| crystal | system | theory | remark | s-projected atomic spin population (PAW sphere) [electrons] | p contribution to the atom's net spin in its projector augmented-wave (PAW) sphere [electrons] | d spin density integrated over the atom's PAW sphere [electrons] |
|---|---|---|---|---|---|---|
| amorphous InGaZnO4 of low density (5.53 g/cm³) | In atom (neighbours O at 2.12, 2.15 and 2.17 Å; H at 1.78 Å; nearest metal Ga at 3.34 Å; 1.78 Å from the defect) at an O vacancy with one H 2.6 Å away (charge 0; as H on metal; the missing O was bonded to 4 In; the metals nearest to the vacant site are In at 2.1 Å, In at 2.2 Å, In at 2.6 Å, In at 2.7 Å and Ga at 3.6 Å) | LAK on r2SCAN geometries | a learned potential made the glass; this form is never the stable one in HSE06 | 0.022 | 0.065 | 0.008 |